According to HSE06 on r2SCAN geometries, an O atom (bonded to 1 In and 2 Zn; 3.37 Å from the defect) at interstitial H (charge -1; as a hydroxyl; nearest metals Ga at 2.4 Å, Zn at 2.5 Å, Zn at 2.9 Å, Zn at 2.9 Å and Ga at 3.1 Å) in amorphous InGaZnO4 cooled from the melt at 3 K/ps (remark: such values missed their lab check; a learned potential made the glass; metals trap two of the electrons, and in HSE06 such forms are almost never as stable as charge +1; the sign means little, as η is near 1) has a ¹⁷O quadrupole coupling constant (C_Q) of 4.12 MHz.
At the r2SCAN level, an O atom (bonded to 1 In and 3 Zn; 3.30 Å from the defect) at an O vacancy (charge +2; the missing O was bonded to 1 In, 1 Ga and 2 Zn; nearest metals Zn at 2.0 Å, Ga at 2.1 Å, In at 2.3 Å, Zn at 2.8 Å and Zn at 3.0 Å) in amorphous mixed oxide of indium, gallium and zinc in the atomic proportions 5:1:6 (remark: such values missed their lab check; a learned potential made the glass) shows a ¹⁷O quadrupole coupling constant (C_Q) of 4.31 MHz and an EFG asymmetry parameter η of 0.63.
At the HSE06 on r2SCAN geometries level, an O atom (neighbours Zn at 1.86 Å (which has 4 O), Zn at 1.90 Å (4 O), In at 2.07 Å (5 O); 3.94 Å from the defect) at an O vacancy holding two H (charge 0; as two H on metals; the missing O was bonded to 1 In, 1 Ga and 2 Zn; nearest metals Zn at 1.9 Å, Ga at 1.9 Å, Zn at 2.2 Å, In at 2.8 Å and Ga at 3.4 Å) in amorphous mixed oxide of indium, gallium and zinc in the atomic proportions 3:1:2 (remark: such values missed their lab check; a learned potential made the glass) shows a ¹⁷O quadrupole coupling constant (C_Q) of 6.22 MHz and an EFG asymmetry parameter η of 0.14.